DFT results

* Al1 C2 Th2 (I4/mmm, tetragonal): r²SCAN shear modulus 85 GPa, modulus of elasticity in tension 208 GPa
* face-centered cubic iridium: r²SCAN shear modulus 239 GPa, modulus of elasticity in tension 593 GPa; vs measured: shear modulus 210 GPa (fcc, 293 K), Young's modulus 538 GPa (fcc, 298 K)
* lithium borohydride phase III: r²SCAN shear modulus 10 GPa, modulus of elasticity in tension 24 GPa
* Au3 Ga1 Mg2 (P3̄m1, trigonal): r²SCAN shear modulus 17 GPa, modulus of elasticity in tension 48 GPa
* Mg1 Pd8 (I4/mmm, tetragonal): r²SCAN shear modulus 53 GPa, modulus of elasticity in tension 143 GPa
* C2/c clinoferrosilite (ferrous metasilicate): r²SCAN+U shear modulus 40 GPa, modulus of elasticity in tension 103 GPa; vs measured: FeSiO3 (ferrosilite, orthorhombic pyroxene): shear modulus 52 GPa (298 K, isotropic average)
* fresnoite-type Cs₂V₃O₈: r²SCAN+U shear modulus 22 GPa, modulus of elasticity in tension 55 GPa
* Ge6 Ru7 Sc4 (Im3̄m, cubic): DFT-LDA shear modulus 90 GPa, modulus of elasticity in tension 234 GPa
* Mn1 S6 Ti2 (C2/m, monoclinic): r²SCAN shear modulus 16 GPa, modulus of elasticity in tension 41 GPa
* ScWO4 (Cmmm): r²SCAN+U shear modulus 102 GPa, modulus of elasticity in tension 264 GPa
* B4 Fe3 (Immm, orthorhombic): r²SCAN shear modulus 163 GPa, modulus of elasticity in tension 405 GPa
* Co4 Fe3 Si1 (I4/mmm, tetragonal): r²SCAN shear modulus 122 GPa, modulus of elasticity in tension 306 GPa